{"formula": "GaSnTaS5", "sg": "P1", "xc": "r2SCAN+rVV10", "volume [Å³ per atom]": 22.6}
{"formula": "FeSb2O4", "sg": "P42/mbc", "xc": "r2SCAN+U+rVV10", "density [g/cm³]": 5.52, "energy above competing phases [meV/atom]": -9, "experiment": "density = 5.53 g/cm³ (schafarzikite, single crystal)"}